First-principles data

r²SCAN run on rhombohedral C₄Hf₃NZr₂ [No. 166], neutral carbon vacancy (next to 6 Hf), vs. pure elements, 30 atoms/cell finished: defect formation energy = 1.65 eV
r²SCAN run on Sr2SbSnAs [P-1], neutral Sb vacancy, 30-atom cell, from the pure elements finished: defect formation energy = 1.66 eV
vdW-DF-cx run on triclinic Ca₃LaPt₈ [No. 1], neutral platinum vacancy (site 4 of 4), vs. pure elements, 36 atoms/cell (remark: doubtful: it includes the strain energy of another functional's geometry) finished: defect formation energy = 2.63 eV
MACE-MPA-0 (machine-learned potential) run on tetragonal CoGaPdTi [No. 119], neutral cobalt-on-palladium antisite, vs. pure elements, 32 atoms/cell finished: defect formation energy = 0.30 eV
GGA-PBEsol run on monoclinic Ag₈In₅Ni [No. 6], neutral indium vacancy (site 5 of 5), vs. pure elements, 28 atoms/cell finished: defect formation energy = 0.85 eV
PET-OMAD-S (machine-learned potential) run on rhombohedral Bi₆In₈Mg [No. 148], neutral indium vacancy (11-fold site), vs. pure elements, 30 atoms/cell finished: defect formation energy = 0.42 eV
MS1 run on orthorhombic Hf₃Ni₂Ta [No. 42], neutral nickel-on-hafnium antisite (next to 7 Hf, 4 Ni and 4 Ta), vs. pure elements, 36 atoms/cell (remark: doubtful: it includes the strain energy of another functional's geometry) finished: defect formation energy = 0.38 eV
LDA run on tetragonal Bi₂K₂Sc₂Se [No. 139], neutral scandium vacancy, vs. pure elements, 35 atoms/cell (remark: doubtful: it includes the strain energy of another functional's geometry) finished: defect formation energy = 2.23 eV
AM05 run on rhombohedral La₃MoO₆ [No. 148], neutral molybdenum vacancy (site 1 of 2), vs. pure elements, 40 atoms/cell (remark: not the ground state; doubtful: it includes the strain energy of another functional's geometry) finished: defect formation energy = -0.66 eV
optB86b-vdW run on Ag5Al [P4/mmm], neutral Ag vacancy (site 3 of 3), 24-atom cell, Ag-rich (remark: doubtful: it includes the strain energy of another functional's geometry) finished: defect formation energy = 1.01 eV
WC run on trigonal GeSi₁₀Sn [No. 156], neutral germanium vacancy, vs. pure elements, 48 atoms/cell (remark: doubtful: it includes the strain energy of another functional's geometry) finished: defect formation energy = 3.04 eV
HSE06 run on Ti5Al2C2N [R-3m], neutral O interstitial, 40-atom cell, from the pure elements (remark: doubtful: it includes the strain energy of another functional's geometry) finished: defect formation energy = -3.62 eV
r²SCAN run on orthorhombic CdO₃Ti [No. 26], neutral oxygen vacancy (site 3 of 4), vs. pure elements, 40 atoms/cell finished: defect formation energy = 4.80 eV
OFR2 run on monoclinic HfNbNiSi₂ [No. 12], neutral hafnium vacancy, vs. pure elements, 30 atoms/cell (remark: doubtful: it includes the strain energy of another functional's geometry) finished: defect formation energy = 3.47 eV
HSE06 run on trigonal AsCaMg₂P [No. 156], neutral phosphorus-on-arsenic antisite, vs. pure elements, 45 atoms/cell (remark: doubtful: it includes the strain energy of another functional's geometry) finished: defect formation energy = 0.04 eV
PET-OMAD-S (machine-learned potential) run on cubic Rh₇W [No. 225], neutral rhodium vacancy (next to 12 Rh), Rh-rich environment, 32 atoms per supercell finished: defect formation energy = 1.83 eV
OFR2 run on tetragonal AuSn₃Sr₂Zn₄ [No. 115], neutral tin vacancy (4-fold site), vs. pure elements, 30 atoms/cell (remark: doubtful: it includes the strain energy of another functional's geometry) finished: defect formation energy = 1.48 eV
r²SCAN run on Ni5Si2 [Cccm], neutral Si vacancy, 28-atom cell, Si-rich finished: defect formation energy = 3.11 eV
r²SCAN+rVV10 run on monoclinic CoLaN₃ [No. 12], neutral nitrogen vacancy (site 1 of 3), vs. pure elements, 30 atoms/cell (remark: doubtful: it includes the strain energy of another functional's geometry) finished: defect formation energy = 1.97 eV
GGA-PBEsol run on shandite Co₃Se₂Sn₂ [No. 166], neutral cobalt-on-selenium antisite, vs. pure elements, 28 atoms/cell finished: defect formation energy = 2.73 eV
r²SCAN run on Mg2GaBiO6 [R3], neutral Bi vacancy, 40-atom cell, from the pure elements finished: defect formation energy = 9.36 eV
LDA run on triclinic SSe₇Sn₂Ti₂ [No. 1], neutral selenium vacancy (site 2 of 5), vs. pure elements, 36 atoms/cell (remark: doubtful: it includes the strain energy of another functional's geometry) finished: defect formation energy = 0.05 eV
GGA-PBEsol run on orthorhombic IrNb₁₄Ta [No. 65], neutral niobium vacancy (site 3 of 6), vs. pure elements, 32 atoms/cell finished: defect formation energy = 3.29 eV
PET-OMAD-S (machine-learned potential) run on tetragonal GeRu₄SnZn₂ [No. 123], neutral zinc-on-germanium antisite, vs. pure elements, 32 atoms/cell finished: defect formation energy = 1.35 eV
PET-OMat-S (machine-learned potential) run on orthorhombic AlGa₅P₅Sb [No. 25], neutral phosphorus vacancy (site 4 of 5), vs. pure elements, 24 atoms/cell finished: defect formation energy = 2.50 eV
r²SCAN run on tetragonal MoNbO₄ [No. 119], neutral niobium vacancy, vs. pure elements, 30 atoms/cell finished: defect formation energy = 3.76 eV
GAM run on Mg3ZrIr4 [P4/mmm], neutral Mg-on-Ir antisite, 32-atom cell, from the pure elements (remark: doubtful: it includes the strain energy of another functional's geometry) finished: defect formation energy = 0.91 eV
r²SCAN+rVV10 run on InAlPSb [Pmm2], neutral In vacancy (site 1 of 3), 24-atom cell, from the pure elements (remark: doubtful: it includes the strain energy of another functional's geometry) finished: defect formation energy = 1.73 eV
r²SCAN run on tetragonal Cu₁₄InZn [No. 123], neutral copper vacancy (site 4 of 5), vs. pure elements, 32 atoms/cell finished: defect formation energy = 1.28 eV
HSE06 run on monoclinic C₆Nb₃V₂W [No. 6], neutral carbon vacancy (site 6 of 6), vs. pure elements, 24 atoms/cell (remark: doubtful: it includes the strain energy of another functional's geometry) finished: defect formation energy = 0.07 eV
r²SCAN run on CdZn5S4Se2 [Pm], neutral S-on-Se antisite (site 1 of 2), 24-atom cell, from the pure elements finished: defect formation energy = -0.20 eV
r²SCAN+SOC run on hexagonal PdSrTe [No. 194], neutral palladium vacancy, vs. pure elements, 24 atoms/cell (remark: doubtful: it includes the strain energy of another functional's geometry) finished: defect formation energy = -0.02 eV